| Crystal | System | Theory | Remark | Result |
|---|---|---|---|---|
| methylated a-SiO2 slab modeling SiOCH, bearing 2.8 Si-CH3 groups and 1.4 OH groups per nm² | diethyl disulfide adsorbed, surface cell area 1.45 nm² | rev-vdW-DF2//r2SCAN+rVV10 | not checked against measurements; one patch of a glass that a learned potential made; the slab may have a lower form | molecular ΔE_ads (negative for binding) -0.71 eV |
| an extra Mo atom in amorphous AlN | charge 0, mean over cells' lowest sites | r²SCAN | this method missed its lab check; a learned potential made the glass | nearest-neighbor distance of Mo 2.08 Å |
| cubic diindium trioxide | yttrium dopant on an indium site, charge 0, on the In site with 6 O at 2.13 to 2.23 Å, atom: In with 6 O at 2.13 to 2.23 Å, 5.1 Å from the defect | HSE06 ΔSCF on r2SCAN geometries | such values missed their lab check, which had only other elements | In 3d core-level shift relative to the same site in the perfect crystal -0.04 eV; In 3d core-level shift with respect to the site-averaged pristine bulk value -0.02 eV |
| clean Si0.25Ge0.75(001)-2×1 | band of the antisymmetric Si-Cl stretch of Cl bonded to Si (one mode per cell) at the reacting site after the step SiH2Cl2(g) → SiHCl2* + H* (at the two atoms of one dimer (bare Si and bare Si)), 2.5 nm² surface cell | PBEsol | not checked against measurements; the product may have lower forms | IIR per cell (E ⊥ surface) 0.4 km/mol |
| gas-phase ion-pair formation e⁻ + APTES → CH3CH2OSi(CH2CH2CH2)(OCH2CH3)2⁺ (rearranged) + NH2⁻ + e⁻ | parent molecule: (3-aminopropyl)triethoxysilane | r2SCAN-D4//ωB97X-D3(BJ) | not checked against measurements | thermodynamic threshold energy at 0 K 8.47 eV |
| amorphous gallium zinc oxide with an atomic Ga:Zn ratio of 2:1 | O atom (bonded to 1 Ga and 2 Zn; 3.50 Å from the defect) at interstitial H (charge -1; as H on metal; nearest metals Ga at 1.6 Å, Zn at 1.8 Å, Ga at 2.9 Å, Ga at 3.2 Å and Zn at 3.2 Å) | LAK on r2SCAN geometries | such values missed their lab check; a learned potential made the glass; usually not the lowest form at this charge; includes a lasting rearrangement of the glass | ¹⁷O quadrupole coupling C_Q (eQV_zz/h) 3.40 MHz |
| diamond (carbon) | fluorine interstitial, charge state q = 0, spin S = 1/2, defect density 1×10²⁰ cm⁻³ | PBEsol (partly with r2SCAN force constants) + T-matrix and Boltzmann transport | the same calculation in r2SCAN missed its lab check; leaves out scattering by the defect's spin or reorientation; from a small supercell, whose images affect the defect strongly; rough, as an atom is too loosely held to be harmonic | lattice thermal conductivity reduction at 300 K 64 %; excess thermal resistivity at 300 K 0.77 m K/kW |
| amorphous InGaZnO4 (cooled at 270 K/ps) | O atom (bonded to 2 Ga and 2 Zn; 2.46 Å from the defect) at interstitial H (charge -1; as H on metal; nearest metals Zn at 1.7 Å, In at 1.9 Å, Zn at 2.6 Å, Ga at 2.8 Å and Ga at 3.0 Å) | HSE06 on r2SCAN geometries | such values missed their lab check; a learned potential made the glass; usually not the lowest form at this charge | ¹⁷O quadrupole coupling C_Q (eQV_zz/h) 3.71 MHz |